Computed values

trigonal MgScGa (P31m, #157), Sn_Ga defect (next to 6 Mg and 3 Sc), 1 out of 9 | HSE12s | electronic density of states near the Fermi level (within about 0.4 eV) 0.394 states/eV per atom
monoclinic Co4Fe4PdPt3Ni4 (C2/m, #12) | DFT (r2SCAN) | electronic density of states near the Fermi level (within about 0.4 eV) 0.644 states/eV per atom | spin polarisation near the Fermi level -60.27 % | highest spin moment of any atom 3.199 μ_B | formation energy referenced to the P2/m phases of CoFePdNi and CoFePtNi -0.784 meV per atom
cubic Ta4GaTe4Se4 (F-43m, #216) | DFT-PBEsol | electronic density of states near the Fermi level (within about 0.4 eV) 0.583 states/eV per atom
Hf2ZrAgN (P4/mmm), neutral B interstitial, 30-atom cell | hybrid DFT (HSE06) | electronic density of states near the Fermi level (within about 0.4 eV) 0.335 states/eV per atom